Computed values

PBEsol+SOC run on CrTiSiC₃ in P3m1, No. 156 finished: near-Fermi-level density of states (DOS, window half-width ≈ 0.2 eV) = 0.397 states/eV per atom, largest atomic spin magnetic moment = 1.717 μB, magnitude of the largest atomic orbital magnetic moment = 0.014 μB
HSE06 run on Pb2SnHgSe4 in P2/m finished: near-Fermi-level density of states (DOS, window half-width ≈ 0.2 eV) = 0.047 states/eV per atom
OFR2 run on CaAu₅Pb₂ in Immm, No. 71 finished: near-Fermi-level density of states (DOS, window half-width ≈ 0.2 eV) = 0.318 states/eV per atom
TPSS run on MgLaIrGe₂ in I4̄m2, No. 119, +1.2% [001] uniaxial strain finished: near-Fermi-level density of states (DOS, window half-width ≈ 0.2 eV) = 0.462 states/eV per atom, strain energy per atom = 1.161 meV/atom, uniaxial stress (tension positive) = 1.583 GPa
LDA (VWN) run on Nb₂PtCo₃ in R3̄m, No. 166 finished: near-Fermi-level density of states (DOS, window half-width ≈ 0.2 eV) = 1.507 states/eV per atom
r2SCAN+D3(BJ) run on MgRuIn in Amm2, No. 38 finished: near-Fermi-level density of states (DOS, window half-width ≈ 0.2 eV) = 0.361 states/eV per atom
r2SCAN run on RhCu₂ in Cmcm, No. 63, at the lattice parameters of NiCu₂ finished: near-Fermi-level density of states (DOS, window half-width ≈ 0.2 eV) = 0.914 states/eV per atom, modulus of rigidity (Hill average) = 83.43 GPa, Hill-averaged Young's modulus = 230.9 GPa, polycrystalline Poisson's ratio ν (Hill average) = 0.384, polycrystalline longitudinal sound velocity = 6.201 km/s, transverse sound velocity v_t of the polycrystalline aggregate = 2.692 km/s
r2SCAN run on Cu₂InSn in Pmc2₁, No. 26 (remark: doubtful) finished: near-Fermi-level density of states (DOS, window half-width ≈ 0.2 eV) = 0.326 states/eV per atom
r2SCAN run on Ti₆CrSb₂ in Amm2, No. 38, at p = 3 GPa (remark: doubtful: the average over energy may be far from the value at the Fermi level itself, and can even change the other way) finished: near-Fermi-level density of states (DOS, window half-width ≈ 0.2 eV) = 0.993 states/eV per atom
revTPSS run on AlRhCu2Ni2 in Imm2 (remark: doubtful: the average over energy may be far from the value at the Fermi level itself, and can even change the other way) finished: near-Fermi-level density of states (DOS, window half-width ≈ 0.2 eV) = 0.851 states/eV per atom
SCAN run on Li2WF6 in P312 finished: near-Fermi-level density of states (DOS, window half-width ≈ 0.2 eV) = 1.379 states/eV per atom
r2SCAN+SOC run on CaRh₃Ga₂ in P6/mmm, No. 191 finished: near-Fermi-level density of states (DOS, window half-width ≈ 0.2 eV) = 0.492 states/eV per atom
LDA run on La2ZrO2 in I4/mmm finished: near-Fermi-level density of states (DOS, window half-width ≈ 0.2 eV) = 1.562 states/eV per atom
r2SCAN run on VFeCoGa in F4̄3m, No. 216, -0.8% [001] uniaxial strain (remark: doubtful) finished: near-Fermi-level density of states (DOS, window half-width ≈ 0.2 eV) = 0.608 states/eV per atom, ⟨v_F⟩ = 2.040 10⁵ m/s, electron spin polarization in an energy window around E_F = 60.67 %, largest atomic spin magnetic moment = 1.114 μB, strain energy per atom = 0.277 meV/atom, uniaxial stress (tension positive) = -0.706 GPa
r2SCAN run on Hf₂FeCo₆ in C2/m, No. 12, biaxially strained by +2% in the (010) plane finished: near-Fermi-level density of states (DOS, window half-width ≈ 0.2 eV) = 0.902 states/eV per atom, electron spin polarization in an energy window around E_F = -51.98 %, largest atomic spin magnetic moment = 2.543 μB
HISS run on Ag₂Au₆InSb in C2, No. 5 finished: near-Fermi-level density of states (DOS, window half-width ≈ 0.2 eV) = 0.205 states/eV per atom
WC run on Au₃InBi in P3m1, No. 156 finished: near-Fermi-level density of states (DOS, window half-width ≈ 0.2 eV) = 0.345 states/eV per atom
optB88-vdW run on Hf₂VIn in P4/mmm, No. 123, biaxially strained by +0.5% in the (001) plane finished: near-Fermi-level density of states (DOS, window half-width ≈ 0.2 eV) = 1.092 states/eV per atom, ⟨v_F⟩ = 2.771 10⁵ m/s
r2SCAN-L run on Ba₄Pt in Pm3̄m, No. 221, biaxially strained by +1.5% in the (001) plane finished: near-Fermi-level density of states (DOS, window half-width ≈ 0.2 eV) = 0.799 states/eV per atom
r2SCAN+D3(BJ) run on PdHF₆ in C2/m, No. 12, biaxially strained by -1.5% in the (001) plane (remark: doubtful: the average over energy may be far from the value at the Fermi level itself, and can even change the other way) finished: near-Fermi-level density of states (DOS, window half-width ≈ 0.2 eV) = 0.664 states/eV per atom
LDA run on 6R-TaS2 in R3m, -4.5% biaxial strain in the (0001) plane, other dimensions held finished: near-Fermi-level density of states (DOS, window half-width ≈ 0.2 eV) = 0.523 states/eV per atom
r2SCAN run on CaAu5Si2 in Immm finished: near-Fermi-level density of states (DOS, window half-width ≈ 0.2 eV) = 0.293 states/eV per atom
TM run on Cu₂Ni₃Sn₂ in C2/m, No. 12, at p = 3 GPa finished: near-Fermi-level density of states (DOS, window half-width ≈ 0.2 eV) = 0.583 states/eV per atom
PBEsol run on ZrPt₆Ag in P4/mmm, No. 123, biaxially strained by -2.4% in the (001) plane finished: near-Fermi-level density of states (DOS, window half-width ≈ 0.2 eV) = 0.784 states/eV per atom, strain energy per atom = 17.80 meV/atom, mean biaxial stress (tension positive) = -8.251 GPa